Computed values

[HSE06] KNaAl2Po3Te (C2): average distance d_avg from Na to the 10 nearest atoms = 3.632 Å, average distance d_avg from K to the 10 nearest atoms = 3.632 Å